Relaxed structures from a DFT study of these cases:
- C on O's site with added H near the interface of amorphous SiO2 on amorphous InGaZnO4
- C on O's site near the interface of amorphous SiO2 on amorphous InGaZnO4

They can include metastable forms and reference structures, such as a clean host or a free molecule. Learned potentials proposed many of the starting structures, and made any amorphous part.

A periodic cell (CGa20HIn20O149Si35Zn20, charge +3), relaxed in r2SCAN:
246
Lattice="11 0 0 0 11 0 0 0 26.3236" pbc="T T T"
Si 9.341 10.167 0.091
O 7.678 10.13 0.198
O 4.642 10.331 0.255
O 6.685 1.932 0.439
Zn 0.511 5.808 0.393
O 9.892 0.646 0.521
O 1.631 7.481 0.521
Zn 8.708 2.202 0.557
O 4.594 3.776 0.635
O 2.072 2.466 0.718
O 1.889 10.375 0.671
Ga 6.229 0.199 0.754
In 5.432 5.832 0.946
O 9.619 6.025 0.912
O 6.729 7.49 1.112
O 10.046 9.125 1.12
In 0.808 0.941 1.493
In 8.742 7.59 1.793
Ga 0.978 8.787 1.817
Zn 2.865 3.81 2.025
O 0.99 4.766 2.045
O 8.943 3.331 2.086
O 6.118 10.845 2.534
Zn 4.545 9.656 2.628
O 4.299 5.585 2.667
O 2.75 8.754 2.741
Ga 10.579 3.727 2.769
O 10.948 7.609 3.004
O 0.626 10.38 3.044
O 0.405 2.124 3.14
O 5.796 2.896 3.168
O 3.56 0.283 3.439
Zn 7.718 2.656 3.377
O 8.182 8.534 3.547
Zn 0.719 5.967 3.629
Zn 3.651 7.221 3.554
Zn 7.609 10.337 3.74
Ga 5.401 4.572 3.801
O 6.966 5.581 3.852
O 8.544 1.008 4.027
O 2.951 3.603 4.017
Ga 2.221 10.191 4.021
In 5.247 1.181 4.179
O 5.132 8.349 4.225
O 10.308 4.616 4.416
In 10.597 0.739 4.534
Zn 6.838 7.43 4.552
O 2.291 6.363 4.673
In 9.938 8.207 4.749
Ga 2.568 2.252 5.177
O 6.441 10.87 5.309
O 1.646 0.703 5.385
In 8.253 4.911 5.409
O 7.195 3.067 5.473
O 2.153 9.15 5.511
Ga 2.968 4.931 5.627
O 4.84 4.853 5.585
O 9.866 10.062 5.59
O 8.515 6.958 5.794
Zn 5.224 9.368 5.92
O 4.273 1.995 5.957
O 0.123 7.048 6.075
O 10.121 1.956 6.193
Zn 10.878 3.761 6.17
In 7.966 1.202 6.253
Ga 1.882 7.537 6.278
O 1.886 3.601 6.472
Ga 5.568 3.399 6.748
O 6.125 7.95 7.028
O 3.114 6.332 7.096
O 9.435 4.726 7.208
Zn 5.245 6.227 7.204
O 4.102 10.235 7.195
In 2.012 10.478 7.193
Ga 9.845 6.623 7.374
O 6.694 4.79 7.505
Zn 9.719 9.989 7.49
O 6.174 1.727 7.576
Ga 4.551 0.882 7.772
O 7.814 10.581 7.89
O 4.24 3.892 8.114
O 1.583 8.512 8.09
Ga 7.389 8.705 8.122
Zn 10.551 1.754 8.176
O 9.198 8.188 8.207
O 0.239 10.934 8.222
O 8.633 2.125 8.332
O 2.8 1.302 8.436
Ga 2.53 3.177 8.445
Ga 7.979 3.899 8.546
O 0.128 6.099 8.714
O 0.673 3.227 8.924
In 2.042 6.644 9.052
Ga 7.153 1.088 9.157
O 4.295 7.858 9.499
Zn 0.41 9.307 9.497
O 5.108 0.516 9.659
Ga 10.687 4.612 9.686
O 6.802 2.997 9.844
O 8.863 4.88 9.872
O 6.973 8.726 9.921
Zn 5.128 3.962 9.968
C 3.837 6.939 10.197
O 3.261 3.237 10.389
In 5.191 9.606 10.471
In 3.2 1.124 10.721
O 7.639 0.389 10.835
O 6.089 5.649 10.813
O 1.218 7.958 10.84
O 10.359 10.265 10.77
H 1.948 8.57 11.072
O 3.133 10.025 11.1
In 8.507 9.396 11.203
O 9.756 2.436 11.323
Ga 7.886 5.708 11.268
O 0.433 4.93 11.368
Ga 10.649 0.875 11.693
In 7.707 2.372 11.676
Zn 1.892 3.683 11.663
O 1.377 1.623 11.825
O 8.834 7.217 11.757
Ga 4.861 6.574 11.894
O 5.108 8.443 12.295
O 5.745 2.397 12.378
In 0.521 6.805 12.516
Zn 10.073 3.943 12.617
O 7.946 4.364 12.597
O 3.624 0.955 13.098
O 2.459 6.604 13.246
O 7.863 9.394 13.247
In 3.152 9.805 13.166
O 10 0.08 13.291
O 4.703 5.342 13.267
O 2.459 3.929 13.516
Si 5.151 1.411 13.555
O 10.683 8.442 13.553
O 5.973 10.995 13.581
O 10.286 5.604 13.73
Zn 8.772 7.674 13.71
Ga 6.043 9.055 13.81
Zn 7.981 0.186 13.989
O 10.829 2.698 13.999
Si 3.184 5.33 13.967
O 1.401 10.501 13.973
In 1.818 1.894 14.066
In 6.311 3.927 14.066
Si 10.875 9.953 14.105
O 8.207 2.08 14.154
O 6.702 7.451 14.445
O 5.212 2.338 14.842
O 4.271 9.13 14.75
Si 9.554 2.524 14.995
Si 9.906 5.438 15.299
O 9.234 4.002 15.587
O 3.403 5.515 15.553
O 8.788 6.623 15.558
O 10.278 9.949 15.619
O 6.593 5.08 15.671
Si 7.116 6.563 15.745
O 2.202 2.005 16.012
O 9.942 1.495 16.172
O 0.224 5.652 16.166
Si 4.19 9.694 16.31
O 5.507 10.614 16.366
O 7.979 10.851 16.488
O 2.844 10.515 16.579
Si 9.599 10.987 16.658
O 4.482 3.692 17.104
Si 3.638 5.046 17.096
O 6.713 7.304 17.109
Si 2.559 1.016 17.208
O 4.352 8.491 17.331
Si 6.625 0.205 17.359
O 6.42 1.793 17.536
Si 0.668 5.493 17.71
O 2.164 4.89 17.763
Si 5.044 2.52 18.037
O 4.513 6.067 18.009
Si 5.365 7.426 18.007
O 3.883 1.393 18.075
O 10.056 10.722 18.162
O 1.349 0.96 18.264
O 0.629 6.995 18.311
O 10.607 4.554 18.493
O 6.606 10.46 18.788
Si 10.982 0.727 19.059
O 10.094 2.067 19.235
O 5.888 7.992 19.438
O 5.393 3.118 19.501
O 2.648 8.058 19.659
Si 10.348 3.569 19.753
Si 1.175 7.391 19.769
Si 5.954 9.547 19.958
O 4.408 9.918 20.285
O 3.132 4.087 20.421
O 0.308 0.089 20.489
O 0.205 8.455 20.501
O 1.281 6.041 20.641
O 0.663 3.509 20.683
Si 4.699 3.896 20.716
O 9.094 4.087 20.663
O 5.303 5.391 20.923
Si 3.376 8.832 20.887
Si 1.769 4.583 21.105
O 6.747 9.749 21.337
Si 0.662 9.774 21.337
O 2.236 9.637 21.702
O 4.086 7.696 21.817
O 4.882 3.051 22.082
Si 5.05 6.438 22.127
Si 8.801 3.981 22.248
O 6.505 7.011 22.502
O 7.469 3.137 22.565
O 1.948 4.678 22.706
O 10.88 9.873 22.727
O 6.073 0.88 22.845
Si 6.774 10.428 22.819
O 8.934 8.114 22.865
Si 6.059 2.474 23.015
O 10.121 3.366 22.958
O 8.609 5.452 22.979
O 8.359 10.691 23.095
Si 7.924 6.917 23.218
O 4.401 5.582 23.377
Si 9.469 9.564 23.386
Si 2.946 5.058 23.898
O 6.11 9.499 23.952
Si 10.563 3.402 24.512
O 5.71 2.865 24.557
O 2.366 6.333 24.739
O 0.738 2.32 24.8
O 2.982 3.705 24.816
O 7.677 6.944 24.838
O 9.74 9.589 24.978
O 2.991 0.922 25.143
O 10.893 4.901 25.075
O 2.903 9.081 25.055
O 9.137 3.129 25.291
Si 2.254 2.38 25.41
In 8.701 5.228 25.601
In 6.257 8.425 25.625
Si 2.816 7.571 25.686
Si 3.111 10.471 25.899
Si 5.874 3.239 26.114
O 4.373 7.283 26.148
O 6.844 4.559 26.295

A periodic cell (CGa20HIn20O149Si35Zn20, charge +4, net moment 1 μB), relaxed in r2SCAN:
246
Lattice="11 0 0 0 11 0 0 0 26.3236" pbc="T T T"
Si 9.365 10.08 0.14
O 7.698 10.047 0.229
O 4.679 10.23 0.189
O 6.727 1.863 0.399
Zn 8.763 2.127 0.544
Zn 0.498 5.71 0.484
O 1.624 7.379 0.534
O 9.924 0.55 0.609
O 4.609 3.672 0.61
Ga 6.243 0.136 0.716
O 1.979 2.382 0.684
O 1.942 10.277 0.763
In 5.411 5.768 0.903
O 9.593 5.974 0.951
O 6.659 7.465 1.138
O 10.055 9.01 1.16
In 0.84 0.835 1.591
In 8.659 7.526 1.82
Zn 2.962 3.622 1.93
Ga 0.999 8.649 1.859
O 9.11 3.231 2.082
O 1.113 4.711 2.151
O 6.09 10.849 2.5
O 4.336 5.512 2.662
Zn 4.607 9.508 2.692
Ga 10.704 3.665 2.822
O 2.719 8.561 2.843
O 6.061 2.929 3.126
O 0.019 7.484 3.08
O 0.627 10.261 3.156
O 0.5 2.052 3.262
O 3.592 0.043 3.429
Zn 7.895 2.581 3.38
Zn 3.704 7.07 3.646
O 8.195 8.55 3.589
O 3.407 2.924 3.677
Zn 7.505 10.332 3.737
Ga 5.485 4.55 3.765
Zn 0.878 5.904 3.767
O 7.015 5.634 3.92
In 5.091 1.313 3.971
O 8.606 0.911 4.093
Ga 2.248 10.037 4.065
O 5.146 8.302 4.269
O 10.374 4.575 4.465
In 10.659 0.694 4.654
Zn 6.873 7.452 4.682
In 9.993 8.254 4.723
O 2.434 6.201 4.929
Ga 2.612 2.245 5.138
O 6.304 10.968 5.258
In 8.364 4.967 5.403
O 1.709 0.675 5.464
O 7.306 3.134 5.549
O 4.844 4.736 5.509
O 2.547 9.174 5.671
O 8.658 6.992 5.846
O 10.073 10.011 5.753
Zn 5.144 9.44 5.901
O 4.31 1.92 6.013
O 0.246 7.239 6.149
In 7.929 1.178 6.182
Zn 10.867 3.706 6.221
Ga 3.166 4.983 6.228
O 10.052 1.925 6.301
O 1.881 3.576 6.342
Ga 2.014 7.564 6.306
Ga 5.666 3.448 6.662
O 6.243 8.046 6.931
O 9.536 4.813 7.286
In 2.088 10.578 7.274
O 3.221 6.535 7.368
Ga 9.987 6.7 7.407
O 6.649 4.919 7.507
O 6.255 1.843 7.627
Zn 5.378 6.442 7.579
O 4.311 10.124 7.589
Ga 4.641 0.953 7.714
Zn 10.013 9.915 7.663
O 7.965 10.675 7.818
O 4.015 4.016 7.884
Ga 7.516 8.801 8.007
Zn 10.425 1.755 8.281
O 9.251 8.201 8.288
O 1.715 8.759 8.296
O 0.344 0.061 8.421
O 2.887 1.316 8.399
Ga 2.432 3.121 8.394
O 8.59 2.286 8.615
Ga 7.913 4.04 8.592
O 0.437 6.203 8.72
O 0.622 3.265 8.849
Ga 7.222 0.969 9.096
In 2.266 7.056 9.29
Ga 10.749 4.74 9.564
O 4.553 7.243 9.568
O 5.245 0.592 9.662
O 6.894 8.962 9.749
Zn 4.856 4.261 9.838
O 8.922 5.087 9.811
In 4.86 9.48 9.774
O 6.635 3.537 9.916
Zn 0.997 9.697 9.94
O 3.153 3.279 10.277
C 5.028 6.208 10.356
In 3.366 1.229 10.694
O 2.951 10.163 10.661
O 7.802 0.52 10.803
O 10.425 10.234 10.914
O 6.269 6.533 11.029
In 8.437 9.496 11.099
O 1.687 7.871 11.174
O 0.38 4.953 11.321
Ga 8.043 5.807 11.263
O 9.711 2.507 11.397
In 7.637 2.553 11.456
Zn 1.738 3.6 11.579
Ga 10.561 0.921 11.727
O 9.025 7.326 11.725
O 1.319 1.623 11.82
O 4.811 8.594 12.195
In 0.202 6.918 12.281
O 5.77 2.418 12.359
H 2.623 6.689 12.369
O 7.894 4.487 12.55
Ga 5.273 6.811 12.618
Zn 10.088 3.96 12.653
In 2.928 9.617 12.742
O 3.645 0.834 12.858
O 4.676 5.21 13.219
O 7.706 9.392 13.162
O 2.368 6.442 13.277
O 9.9 0.132 13.361
O 2.444 3.782 13.407
Si 5.064 1.427 13.458
O 6.028 0.133 13.648
O 10.67 8.498 13.627
O 10.291 5.646 13.704
Zn 8.789 7.897 13.686
Ga 5.837 9.298 13.688
O 1.376 10.517 13.818
Si 3.191 5.108 13.931
Zn 7.971 0.266 13.982
In 1.774 1.8 14.017
O 10.773 2.73 14.071
In 6.428 3.71 14.148
O 6.288 7.398 14.139
Si 10.854 10.026 14.131
O 8.115 2.208 14.243
O 4.086 9.287 14.567
O 4.938 2.361 14.736
Si 9.494 2.624 15.063
Si 9.778 5.568 15.235
O 8.538 6.719 15.269
O 3.297 5.427 15.485
Si 6.871 6.605 15.512
O 9.133 4.131 15.574
O 6.428 5.108 15.562
O 10.328 10.079 15.664
O 2.083 2.05 15.965
O 10.976 5.883 16.22
Si 4.02 9.73 16.166
O 9.809 1.599 16.258
O 5.422 10.525 16.309
O 7.914 10.857 16.411
O 2.709 10.581 16.485
Si 9.524 0.059 16.686
O 6.466 7.46 16.793
O 4.362 3.686 17.102
Si 3.516 5.034 17.059
O 4.085 8.475 17.148
Si 2.434 1.052 17.167
Si 6.53 0.188 17.275
O 6.284 1.779 17.394
O 2.019 4.937 17.671
Si 0.526 5.562 17.714
Si 5.184 7.501 17.828
O 4.424 6.09 17.891
O 3.766 1.387 18.041
Si 4.942 2.498 18.005
O 1.215 0.988 18.21
O 9.922 10.759 18.198
O 0.549 7.024 18.385
O 10.509 4.561 18.473
O 6.545 10.518 18.738
Si 10.896 0.737 19.085
O 5.802 8.05 19.22
O 10.01 2.075 19.287
O 5.357 3.074 19.456
O 2.624 8.051 19.676
Si 10.291 3.588 19.758
Si 1.154 7.386 19.825
Si 5.915 9.553 19.885
O 4.383 9.913 20.274
O 3.116 4.054 20.385
O 0.299 0.07 20.481
O 0.64 3.508 20.632
O 0.191 8.44 20.571
Si 4.685 3.859 20.69
O 9.072 4.139 20.692
O 1.293 6.026 20.672
O 5.281 5.359 20.895
Si 3.369 8.821 20.899
Si 1.76 4.547 21.093
O 6.737 9.682 21.262
Si 0.657 9.776 21.368
O 2.237 9.633 21.721
O 4.108 7.677 21.798
O 4.885 3.004 22.046
Si 5.039 6.391 22.118
Si 8.786 3.964 22.273
O 7.467 3.088 22.547
O 6.504 6.938 22.505
O 1.937 4.583 22.693
O 6.072 0.818 22.778
O 10.873 9.878 22.755
Si 6.765 10.357 22.761
O 8.941 8.06 22.909
Si 6.058 2.409 22.979
O 10.121 3.353 22.952
O 8.589 5.403 23.07
O 8.344 10.622 23.066
Si 7.905 6.883 23.263
O 4.371 5.523 23.351
Si 9.466 9.525 23.409
Si 2.928 4.972 23.889
O 6.109 9.425 23.898
O 5.709 2.788 24.527
Si 10.553 3.336 24.51
O 0.714 2.228 24.735
O 2.34 6.247 24.726
O 2.959 3.614 24.81
O 7.644 6.917 24.88
O 9.75 9.566 25.001
O 10.898 4.806 25.145
O 2.853 9.001 25.071
O 2.959 0.826 25.163
O 9.117 3.058 25.269
Si 2.209 2.284 25.381
In 8.71 5.18 25.605
In 6.206 8.399 25.618
Si 2.785 7.48 25.677
Si 3.106 10.379 25.92
Si 5.899 3.162 26.081
O 4.351 7.204 26.113
O 6.841 4.502 26.274

A periodic cell (CGa20HIn20O149Si35Zn20, charge +4, net moment 1 μB), relaxed in r2SCAN:
246
Lattice="11 0 0 0 11 0 0 0 26.3236" pbc="T T T"
Si 9.352 10.168 0.099
O 7.689 10.12 0.226
O 4.651 10.312 0.267
O 6.703 1.926 0.443
Zn 0.52 5.795 0.388
O 9.908 0.64 0.545
Zn 8.728 2.197 0.545
O 1.641 7.468 0.512
O 4.621 3.76 0.632
O 2.089 2.46 0.721
O 1.903 10.363 0.674
Ga 6.24 0.193 0.755
In 5.438 5.814 0.922
O 9.624 6.002 0.897
O 6.711 7.486 1.108
O 10.063 9.109 1.108
In 0.83 0.935 1.497
In 8.733 7.582 1.733
Ga 0.98 8.774 1.797
Zn 2.883 3.807 2.008
O 8.959 3.318 2.085
O 1.001 4.751 2.051
O 6.102 10.828 2.538
Zn 4.517 9.66 2.58
O 4.292 5.571 2.651
O 2.758 8.739 2.739
Ga 10.591 3.711 2.771
O 10.974 7.591 2.994
O 0.625 10.363 3.04
O 0.424 2.112 3.159
O 5.794 2.869 3.178
Zn 7.706 2.631 3.331
O 3.53 0.297 3.446
Zn 3.659 7.206 3.549
O 8.184 8.512 3.504
Zn 0.739 5.954 3.617
Zn 7.605 10.311 3.731
Ga 5.372 4.544 3.791
O 6.95 5.54 3.833
O 8.525 0.997 4.014
O 2.982 3.582 4.013
Ga 2.215 10.164 4.017
In 5.252 1.143 4.173
O 5.133 8.331 4.238
O 10.308 4.595 4.424
In 10.582 0.716 4.517
Zn 6.833 7.402 4.465
O 2.304 6.336 4.691
In 9.924 8.174 4.711
Ga 2.577 2.196 5.126
O 6.445 10.842 5.317
O 1.624 0.673 5.39
In 8.256 4.89 5.371
O 7.17 3.054 5.507
O 2.207 9.125 5.514
O 4.832 4.842 5.59
Ga 2.962 4.885 5.628
O 9.844 10.031 5.553
O 8.5 6.938 5.772
Zn 5.227 9.34 5.934
O 4.272 1.943 5.955
O 0.115 7.062 6.074
In 7.95 1.183 6.235
O 10.079 1.912 6.199
Zn 10.846 3.717 6.171
Ga 1.885 7.511 6.261
O 1.86 3.553 6.441
Ga 5.564 3.367 6.733
O 3.106 6.306 7.137
O 6.116 7.963 7.098
O 9.399 4.718 7.205
Zn 5.289 6.225 7.157
In 2.015 10.456 7.183
O 4.122 10.181 7.257
Ga 9.837 6.606 7.358
Zn 9.724 9.939 7.442
O 6.638 4.776 7.537
O 6.165 1.695 7.624
Ga 4.536 0.855 7.784
O 7.843 10.585 7.902
O 4.181 3.767 8.076
O 1.596 8.511 8.085
Zn 10.505 1.698 8.178
O 9.196 8.162 8.221
Ga 7.396 8.71 8.162
O 0.216 10.89 8.217
O 2.746 1.234 8.405
O 8.619 2.166 8.373
Ga 2.449 3.102 8.365
Ga 7.961 3.947 8.557
O 0.157 6.051 8.673
O 0.626 3.177 8.889
In 2.046 6.682 9.037
Ga 7.215 1.075 9.144
Zn 0.384 9.303 9.496
O 4.459 7.617 9.59
O 5.023 0.537 9.72
Ga 10.694 4.584 9.665
O 6.782 3.068 9.875
Zn 4.994 3.58 9.889
O 8.884 4.904 9.882
O 6.968 8.815 9.964
C 3.976 6.749 10.245
O 3.167 3.144 10.349
In 5.146 9.615 10.471
In 3.067 1.03 10.69
O 7.644 0.431 10.847
O 1.265 7.913 10.769
O 10.37 10.256 10.813
H 1.993 8.553 10.977
O 3.042 9.916 11.04
O 6.34 6.091 11.087
O 9.762 2.435 11.332
O 0.434 4.915 11.345
In 8.503 9.446 11.259
Ga 8.09 5.775 11.356
Ga 10.622 0.873 11.727
In 7.721 2.426 11.669
Zn 1.883 3.669 11.658
O 9.123 7.285 11.777
O 1.344 1.603 11.854
O 5.008 8.542 12.336
O 5.774 2.418 12.411
Ga 5.401 6.671 12.495
In 0.514 6.817 12.463
Zn 10.117 3.933 12.645
O 8.033 4.37 12.635
O 3.638 0.874 12.989
In 3.087 9.724 13.134
O 2.451 6.599 13.217
O 9.954 0.065 13.325
O 4.68 5.199 13.294
O 7.847 9.336 13.366
Si 5.118 1.381 13.51
O 2.402 3.913 13.505
O 6.036 0.027 13.568
O 10.828 8.486 13.625
O 10.345 5.618 13.746
Zn 8.965 7.77 13.716
Ga 5.997 9.152 13.85
Si 3.149 5.31 13.938
O 10.8 2.683 14.029
O 1.415 10.589 13.985
Zn 7.994 0.196 14.115
In 1.827 1.891 14.083
In 6.341 3.772 14.149
O 8.163 2.122 14.241
O 6.391 7.276 14.164
Si 10.907 10.009 14.16
O 5.078 2.259 14.831
O 4.248 9.191 14.762
Si 9.538 2.572 15.047
Si 9.85 5.504 15.28
O 8.632 6.666 15.351
O 3.34 5.541 15.523
O 9.215 4.063 15.606
Si 6.96 6.552 15.556
O 6.543 5.046 15.664
O 10.304 10.012 15.667
O 2.138 2.095 16.034
O 9.923 1.555 16.233
O 0.07 5.835 16.234
Si 4.14 9.764 16.321
O 5.511 10.605 16.372
O 2.811 10.617 16.535
O 7.976 10.897 16.465
Si 9.597 0.04 16.704
O 6.532 7.459 16.805
O 4.42 3.729 17.09
Si 3.581 5.089 17.067
Si 2.516 1.093 17.216
Si 6.615 0.253 17.35
O 4.215 8.566 17.358
O 6.38 1.841 17.477
O 2.103 4.974 17.729
Si 0.601 5.574 17.739
O 4.505 6.115 17.932
Si 5.305 7.502 17.9
Si 5.013 2.567 18.02
O 3.853 1.438 18.077
O 10.019 10.757 18.211
O 1.311 0.997 18.271
O 0.585 7.05 18.388
O 10.577 4.583 18.503
O 6.63 10.54 18.79
Si 10.963 0.761 19.101
O 10.066 2.095 19.271
O 5.958 8.033 19.287
O 5.401 3.161 19.471
O 2.655 8.049 19.704
Si 10.34 3.601 19.77
Si 1.173 7.412 19.836
Si 5.987 9.556 19.913
O 4.439 9.903 20.242
O 3.143 4.117 20.399
O 0.326 0.122 20.519
O 0.227 8.488 20.574
O 0.675 3.519 20.668
Si 4.711 3.925 20.703
O 9.103 4.136 20.691
O 1.272 6.051 20.689
O 5.312 5.419 20.914
Si 3.406 8.85 20.898
Si 1.781 4.586 21.108
O 6.765 9.709 21.308
Si 0.703 9.818 21.378
O 2.286 9.686 21.711
O 4.14 7.729 21.829
O 4.903 3.067 22.06
Si 5.078 6.449 22.135
Si 8.818 3.99 22.272
O 6.542 7 22.511
O 7.484 3.148 22.579
O 1.977 4.641 22.707
O 6.095 0.876 22.773
O 10.926 9.913 22.773
Si 6.796 10.421 22.78
O 8.978 8.117 22.866
Si 6.072 2.464 22.991
O 10.144 3.36 22.956
O 8.636 5.449 23.043
O 8.382 10.689 23.047
Si 7.958 6.933 23.236
O 4.419 5.588 23.376
Si 9.495 9.579 23.381
Si 2.966 5.049 23.895
O 6.139 9.517 23.941
O 5.713 2.814 24.545
Si 10.592 3.386 24.509
O 2.372 6.328 24.722
O 0.765 2.303 24.797
O 3.006 3.704 24.828
O 7.708 6.977 24.855
O 2.912 9.075 25.05
O 9.729 9.61 24.978
O 10.922 4.881 25.076
O 3.017 0.916 25.151
O 9.163 3.113 25.283
Si 2.278 2.374 25.41
In 8.72 5.216 25.564
In 6.253 8.425 25.609
Si 2.823 7.561 25.672
Si 3.121 10.461 25.896
Si 5.891 3.222 26.091
O 4.38 7.272 26.133
O 6.854 4.551 26.248

A periodic cell (CGa20HIn20O149Si35Zn20, charge +4, net moment 1 μB), relaxed in r2SCAN:
246
Lattice="11 0 0 0 11 0 0 0 26.3236" pbc="T T T"
O 6.938 4.532 0.045
Si 9.342 10.089 0.082
O 7.652 10.001 0.224
O 4.64 10.273 0.226
Zn 8.885 2.091 0.348
O 9.862 0.536 0.442
O 6.729 1.904 0.415
Zn 0.531 5.794 0.383
O 4.661 3.789 0.53
O 1.606 7.47 0.523
O 2.078 2.496 0.603
Ga 6.248 0.158 0.658
O 1.984 10.364 0.753
In 5.478 5.805 0.94
O 9.651 5.993 0.967
O 6.744 7.453 1.142
O 10.049 9.046 1.135
Zn 3.009 3.891 1.762
In 8.742 7.561 1.844
Ga 0.905 8.812 1.781
O 9.137 3.232 1.915
In 1.782 1.033 2.048
O 1.099 4.773 2.073
Zn 4.474 9.515 2.458
O 5.984 10.905 2.452
O 4.26 5.476 2.647
Ga 10.684 3.7 2.708
O 2.625 8.543 2.825
Zn 7.792 2.558 3.008
O 10.914 7.596 3.106
O 0.625 10.366 3.066
O 3.152 2.592 3.23
O 5.981 2.977 3.197
O 3.413 -0.001 3.272
O 0.534 2.193 3.376
Zn 0.779 5.972 3.632
Zn 3.628 7.071 3.595
O 8.154 8.662 3.556
Zn 7.415 10.423 3.681
Ga 5.447 4.608 3.811
O 6.937 5.698 3.776
In 4.933 1.317 3.862
O 8.47 1.038 4.028
Ga 2.139 9.948 4.09
O 5.067 8.354 4.154
O 10.259 4.653 4.335
In 10.509 0.709 4.494
Zn 6.796 7.52 4.515
Ga 2.296 2.327 4.849
O 2.346 6.159 4.836
In 9.884 8.292 4.788
O 6.22 0.101 5.189
In 8.345 5.048 5.211
O 1.599 0.648 5.273
O 4.698 4.817 5.53
O 4.05 2.1 5.697
O 7.167 3.39 5.694
O 2.069 9.095 5.682
O 8.426 7.054 5.78
Zn 5.192 9.486 5.769
O 10.087 10.07 5.762
O 1.646 3.652 5.996
Zn 10.702 3.752 6.137
Ga 1.827 7.394 6.141
In 7.787 1.379 6.157
O 9.969 1.962 6.176
O 0.043 7.14 6.2
Ga 2.983 4.898 6.277
Ga 5.563 3.612 6.685
O 5.954 8.101 7.037
O 4.017 10.287 7.079
In 1.563 10.626 7.106
Ga 4.266 1.09 7.273
O 9.253 4.86 7.271
O 2.92 6.499 7.389
O 5.882 1.927 7.51
Ga 9.765 6.704 7.471
Zn 9.608 10.06 7.649
Zn 5.061 6.577 7.811
O 7.623 10.644 7.778
O 3.653 3.963 7.92
O 6.187 4.912 7.992
O 2.601 1.245 8.122
Ga 7.273 8.798 8.065
Zn 10.232 1.805 8.211
O 8.338 2.226 8.248
O 9.041 8.248 8.226
O 0.011 0.071 8.427
Ga 2.252 2.943 8.646
Ga 7.803 4.004 8.581
O 1.906 9.066 8.566
O 0.447 3.299 8.812
O 0.155 6.261 8.809
Ga 6.836 1.054 9.036
In 3.921 9.694 9.117
In 1.999 7.117 9.306
O 4.991 0.463 9.477
O 4.269 7.564 9.491
Zn 4.879 3.777 9.649
Ga 10.634 4.74 9.686
O 6.61 3.081 9.882
O 6.91 8.648 9.907
O 8.779 4.852 9.959
Zn 1.001 9.809 10.207
O 3.158 3.029 10.351
O 7.698 0.464 10.565
Ga 5.577 7.808 10.804
O 2.858 10.208 10.933
In 8.468 9.57 11.053
O 10.408 10.303 11.05
In 3.701 1.098 11.182
H 4.042 5.768 11.223
O 1.464 7.912 11.167
O 6.09 6.06 11.316
O 0.416 4.854 11.365
Ga 8.005 5.6 11.524
In 7.573 2.296 11.596
O 9.664 2.325 11.55
Zn 1.814 3.549 11.712
C 4.922 5.42 11.781
O 8.951 7.116 11.8
Ga 10.677 0.867 12.028
O 1.383 1.634 12.067
O 5.575 1.858 12.129
O 4.897 8.647 12.23
In 0.334 6.76 12.505
Zn 10.13 3.787 12.715
O 7.832 4.179 12.677
In 2.855 8.877 12.868
O 7.734 9.47 12.977
O 4.772 5.326 13.088
O 2.419 6.656 13.335
O 3.635 0.871 13.354
O 2.519 3.966 13.48
O 10.037 0.02 13.607
Si 5.175 1.33 13.64
Zn 8.633 7.837 13.646
O 10.223 5.451 13.737
O 10.531 8.303 13.739
Ga 5.884 9.156 13.753
O 1.461 10.083 13.839
Si 3.236 5.361 13.917
O 6.085 0.028 13.966
Zn 8.051 0.07 14.162
In 1.952 1.88 14.182
O 10.914 2.666 14.192
Si 10.94 9.788 14.263
O 8.286 2.02 14.384
O 6.799 7.675 14.481
In 6.928 3.697 14.633
O 5.319 2.509 14.684
O 4.173 9.088 14.663
Si 9.666 2.455 15.187
Si 9.887 5.429 15.327
O 3.609 5.493 15.464
O 8.788 6.603 15.598
O 9.175 3.975 15.66
O 6.483 5.29 15.689
Si 7.134 6.726 15.77
O 10.457 9.875 15.823
O 2.152 1.982 16.144
O 0.247 5.616 16.12
Si 4.122 9.591 16.231
O 9.994 1.434 16.368
O 5.487 10.439 16.433
O 8.023 10.756 16.487
O 2.83 10.479 16.571
Si 9.646 10.894 16.788
O 4.532 3.611 17.05
Si 3.764 5.016 17.027
O 6.725 7.466 17.123
O 4.228 8.355 17.243
Si 6.624 0.096 17.345
Si 2.545 0.928 17.284
O 6.397 1.703 17.439
O 2.263 4.922 17.638
Si 0.753 5.484 17.657
Si 5.052 2.449 18.028
O 4.652 5.987 17.976
Si 5.338 7.44 17.985
O 3.88 1.341 18.12
O 0.68 6.981 18.264
O 9.995 10.657 18.322
O 1.352 0.794 18.351
O 10.722 4.499 18.423
O 6.643 10.456 18.821
Si 10.975 0.668 19.162
O 10.14 2.048 19.253
O 5.819 8.01 19.425
O 5.44 3.086 19.461
O 2.673 8.082 19.629
Si 10.424 3.562 19.714
Si 1.21 7.394 19.728
Si 5.958 9.547 19.98
O 4.422 9.938 20.33
O 3.189 4.082 20.405
O 0.232 8.442 20.475
O 0.274 0.08 20.618
O 0.732 3.498 20.647
O 9.16 4.132 20.575
O 1.334 6.031 20.577
Si 4.756 3.871 20.689
O 5.362 5.362 20.912
Si 3.39 8.824 20.885
Si 1.821 4.585 21.078
Si 0.671 9.724 21.385
O 6.771 9.715 21.351
O 2.25 9.602 21.721
O 4.076 7.652 21.788
O 4.941 3.013 22.046
Si 5.056 6.41 22.106
Si 8.837 3.981 22.152
O 7.543 3.065 22.418
O 6.483 7.019 22.513
O 1.963 4.713 22.68
O 8.925 8.05 22.816
O 10.918 9.746 22.795
Si 6.812 10.394 22.832
O 6.13 0.855 22.863
O 10.181 3.419 22.856
O 8.574 5.413 22.914
Si 6.145 2.453 22.957
O 8.402 10.627 23.118
Si 7.914 6.868 23.19
O 4.419 5.55 23.36
Si 9.477 9.463 23.404
Si 2.979 4.995 23.883
O 6.12 9.49 23.972
Si 10.579 3.41 24.416
O 5.862 2.917 24.497
O 0.729 2.302 24.671
O 3.022 3.591 24.714
O 2.422 6.217 24.826
O 7.687 6.878 24.82
O 2.863 9.013 25.05
O 9.673 9.379 25.002
O 2.96 0.838 25.094
O 9.119 3.146 25.141
O 10.911 4.88 25.073
Si 2.22 2.302 25.307
In 8.757 5.216 25.615
In 6.314 8.375 25.613
Si 2.819 7.516 25.714
Si 3.099 10.406 25.87
Si 5.977 3.233 26.064
O 4.377 7.285 26.218
